Simulation summary

product complex of the gas-phase silylation Rh(C2H4)2Cp + SiH4 → Rh(C2H4)2(SiH3) + CpH, singlet by ωB97X-D3(BJ) → H–C separation for the bond created by the reaction 1.10 angstrom, Mayer bond order of the H–C bond formed in the reaction 0.94
gas-phase reaction Al(CH3CH(CH2)CH3)Cl2 → Al(CH3)Cl2 + CH3CHCH2 by RPBE//PBE0-D3(BJ) (remark: not checked against measurements) → enthalpy of reaction at 298 K 40.4 kJ/mol
the aqueous half-reaction [MnCl2(H2O)4]⁺ + e⁻ ⇌ [MnCl2(H2O)4] by PBE0-D3(BJ)/SMD//B3LYP-D4 with 12 explicit outer waters (remark: the method's mean absolute error on like measurements is 0.19 V) → standard-state reduction potential referenced to SHE 1.62 V
substitutional B at a site 1.4 Å below the Mo(100) surface by rev-vdW-DF2 (remark: this method missed its lab check on pure metals; a whole plane shifted sideways, so it may depend on the slab's size) → substitution energy of B for Mo (B referenced to gas-phase BH3 minus 3/2 H2, Mo to solid Mo) -0.51 eV, E_segr from a like site at 4.6 Å depth to this site (negative if exothermic) -1.71 eV